At the DFT-r2SCAN level, wurtzite beryllium selenide (P6_3mc) shows a largest EO figure of merit n³r of 5.45 pm/V.